Calculated properties

Crystal & Space group & Method & Bulk elastic modulus [GPa] \\
\hline
Sc$_3$Ir$_2$Ag$_3$ & P$\bar{6}$2m, #189 & MACE-MPA-0 (machine-learned potential) & 91 \\